{"compound": "Ga2In4N3As3", "space_group": "Pmm2, #25", "method": "PET-OMAD-S (machine-learned potential)", "Voigt–Reuss–Hill shear modulus [GPa]": 34.47, "Young's modulus E in the Hill approximation [GPa]": 91.51, "ν (Hill average)": 0.328, "Vickers hardness predicted by an empirical model [GPa]": 5.204, "polycrystalline longitudinal sound velocity [km/s]": 4.683, "shear sound speed (polycrystalline) [km/s]": 2.371}
{"compound": "CuHg2BSe4", "space_group": "I-4, #82", "method": "PBEsol", "Voigt–Reuss–Hill shear modulus [GPa]": 24.26, "Young's modulus E in the Hill approximation [GPa]": 65.18, "second-order elastic constant C11 [GPa]": 94.07, "second-order elastic constant C12 [GPa]": 60.04, "second-order elastic constant C13 [GPa]": 59.12, "second-order elastic constant C33 [GPa]": 81.45}